First-principles data

Compound, Symmetry, Theory, Result
Al3P2As, P3m1, GW (G₀W₀@PBE), computed Eg 1.9 eV
W2Re2S3Se5, P3m1, PBE+D3(BJ), enthalpy of formation -0.5 eV atom⁻¹